Calculated properties

r2SCAN gives the (0001) surface of ScMnCo4Al2 (R-3m) a surface formation energy of 1.96 J m⁻². Boltzmann equation in r2SCAN+U gives Ti$_5$V$_2$O$_{13}$ (No. 2) (temperature: 300) (remark: without scattering by spins) a r2SCAN+U direction-averaged lattice thermal conductivity κ$_L$ at 300 K of 4.69 W m-1 K-1, a smallest principal value of the lattice thermal conductivity tensor at 300 K from the Boltzmann transport equation with r²SCAN+U of 3.99 W m-1 K-1 and a ratio of κ$_{ph}$ along the most conductive direction to that along the least conductive (300 K, Boltzmann equation, r²SCAN+U) of 1.36. ensemble Monte Carlo (on r2SCAN's valleys corrected by HSE06, with an input set by hand) predicts that InAlP2 (P-4m2) (bands: hse06, direction: fastest, kelvin: 300, field: 100, length: 50, mass: 0.22) (remark: with an input chosen by hand) has an electron peak velocity v$_{peak}$ of 1.44 10⁷ cm/s, an applied field needed to bring electrons to 90% of their highest drift velocity of 51 kV/cm, an electron drift velocity reduction from E$_{peak}$ to 2E_peak of 17 %, an electron drift velocity v$_d$ at E = 100 kV/cm of 1.41 10⁷ cm/s, an ensemble-averaged electron energy at a field strength of 100 kV/cm of 0.243 eV and an average electron velocity over the first 50 nm at 100 kV/cm of 1.65 10⁷ cm/s. r2SCAN predicts that Zr5Te4 (I4/m) has a principal plasma energy ratio ħω_p,mid/ħω_p,max of 1, a solar absorptance of a flat surface of 50 %, a visible light transmission (VLT) at 10 nm film thickness of 41 %, a Q$_{LSP}$ (−ε′/ε″) at 633 nm of 0.06, a R at 633 nm of 47 % and a 633 nm reflectivity contrast between light polarizations of 11 points. HSE06 gives GeAs$_2$Te$_4$ (No. 166) a computed direct band gap of 0.72 eV. r2SCAN gives Re2SiP2 (P-4c2) a net magnetization of 0.00 μB per atom. r2SCAN+rVV10 gives the (10-1) facet of Cd$_2$Al$_2$Te$_5$ (No. 5) an E$_{vac}$ − E$_{VBM}$ of 5.60 eV. r2SCAN gives Cd$_3$Sb$_2$O$_8$ (No. 88) (temperature: 300) a lattice thermal conductivity κ$_L$ in the c direction at 300 K from the phonon BTE with the r2SCAN functional of 1.94 W m-1 K-1.